When Sc4ZrNi5 (110) (P4/mmm) (6.6 Å thick layer) is calculated with r2SCAN+rVV10, the electronic density of states near the Fermi level (within about 0.2 eV) is 0.672 states/eV per atom.